DFT results

hybrid DFT (HSE06) predicts that a Sn_Hf-Ti_Hf pair in monoclinic hafnium dioxide (charge +1, spin 1/2, about C1 symmetry, nucleus: O with 3 Hf at 2.03 to 2.15 Å, 2.72 Å from the atom with the most spin) has a principal component of A(¹⁷O) with the smallest absolute value of -0.08 MHz, an oxygen-17 hyperfine interaction tensor eigenvalue with the middle absolute value of 0.11 MHz, a largest-magnitude principal value of the ¹⁷O hyperfine tensor of -20.7 MHz and a core correction A1c to the ¹⁷O Fermi-contact hyperfine coupling of 5.70 MHz.